First-principles data

According to PET-OMat-S (machine-learned potential), Fe₄Ag₃Pt₂ intermetallic in Imm2, #44 has an energy of formation of 0.11 eV per atom.

At the LDA level, Fe3InCd2 in P4/mmm shows an energy of formation of 0.36 eV per atom.

At the SevenNet-0 (machine-learned potential) level, AlSe2 in P63/mmc (remark: doubtful: it includes the strain energy of another functional's geometry) shows an energy of formation of -0.52 eV per atom.

At the r2SCAN+D3(BJ) level, Nb₂VS₄Te₂ in P3m1, #156 shows an energy of formation of -0.95 eV per atom.

At the r²SCAN level, the barium strontium niobium oxide BaSrNb₂O₆ in Fm3̄m, #225 shows an energy of formation of -3.16 eV per atom.

According to PBEsol, Tl₃AsTe₃ in R3m, #160 has an energy of formation of -0.13 eV per atom.

At the PBEsol level, the hafnium tungsten nitride Hf₄WN₄ in I4/m, #87 shows an energy of formation of -1.61 eV per atom.

At the r2SCAN-L level, Sb₄Se₂S₃ in C2/c, #15 (remark: doubtful: it includes the strain energy of another functional's geometry) shows an energy of formation of -0.18 eV per atom.

At the optB88-vdW level, RuAl2 in Cmcm shows an energy of formation of -0.59 eV per atom.

At the MS-PBEl level, the barium titanium indium oxide BaTi₂InO₆ in Cm, #8 (remark: doubtful: it includes the strain energy of another functional's geometry) shows an energy of formation of -2.54 eV per atom.

At the r²SCAN level, AgCoNi₂ intermetallic in Imm2, #44 (remark: doubtful: it includes the strain energy of another functional's geometry) shows an energy of formation of 0.33 eV per atom.

According to SevenNet-l3i5+D3(BJ) (machine-learned potential), Zn₄PbGeO₈ in C2/m, #12 has an energy of formation of -1.37 eV per atom.